Within r2SCAN+D3(BJ), zinc hexafluorotitanate [Fm-3m, No. 225] (remark: doubtful) is found to have a mean electron mass of 7.52 electron masses.